DFT results

Crystal & Symmetry & Case & observed & Functional & Remark & Result \\
\hline
In3GaN4 & P-4m2 & - & - & DFT (r2SCAN) & - & average volume per atom 14.5 Å³ per atom \\
CoB & Pnma, #62 & +0.8% isotropic strain within the (001) plane & - & DFT (r2SCAN) & without LO-TO splitting & ω$_{max}$(Γ) 716 1/cm \\
Cu2SbTe & P-6m2 & - & - & DFT (r2SCAN) & - & theoretical band gap 0.00 eV \\
hexagonal graphite (C) & - & strained +3.6% in shear between [11$\bar{2}$0] and [0001] & unstrained C (graphite, P63/mmc): band gap = 0.0 eV (0 K) & LDA (VWN) & - & theoretical band gap 0.00 eV \\
AlIn$_4$Ir$_4$B & C2/m, #12 & - & - & BEEF-vdW & - & electronic density of states near the Fermi level (within about 0.2 eV) 0.362 states/eV per atom \\
Mg$_2$SrH$_6$ & P4/mmm, #123 & at p = 16 GPa & - & MACE-MPA-0 (machine-learned potential) & - & average volume per atom 10.1 Å³ per atom \\
AlGa & R-3m & on the lattice of MgGa & - & DFT (PBEsol) & - & basal-plane ρ$_e$-ph at room temperature 12.46 μΩ·cm; c-axis electron-phonon resistivity at room temperature 10.58 μΩ·cm; electron-phonon interaction constant lambda 1.523; electronic mean free path ℓ at room temperature 5.261 nm \\
B2 AlRu & - & - & - & hybrid DFT (HSE06) & without LO-TO splitting & ω$_{max}$(Γ) 317 1/cm \\
Ca4Al3GaAs4O4 & P1 & - & - & hybrid DFT (HSE06) & - & average volume per atom 19.5 Å³ per atom \\
InZnCu & F$\bar{4}$3m, #216 & same cell size and shape as PtZnIn & - & DFT (PBEsol) & - & resistivity ρ at 300 K 6.8 μΩ·cm \\
Sn$_2$CdBeSbAs$_3$ & Cm, #8 & -1.2% isotropic strain within the (001) plane & - & HISS & - & theoretical band gap 0.43 eV \\
Lu$_3$Sb$_2$S & P$\bar{3}$m1, #164 & - & - & DFT (r2SCAN) & - & resistivity ρ at 300 K 39.5 μΩ·cm \\
TaLuO$_4$ & I4$_1$/a, #88 & - & - & DFT (PBEsol) & - & theoretical band gap 4.31 eV \\
AuGaTe2 & P3m1 & - & - & rVV10 & - & average volume per atom 30.2 Å³ per atom \\
AlBN2 & P-4m2 & - & - & PET-OMat-S (machine-learned potential) & - & average volume per atom 8.1 Å³ per atom \\
Bi$_2$Au$_2$K$_3$Cs & Pm, #6 & - & - & DFT (PBEsol) & doubtful & mean clamped-ion dielectric constant 9.099; n$_{avg}$ (long-wavelength limit, mean over directions) 3.016 \\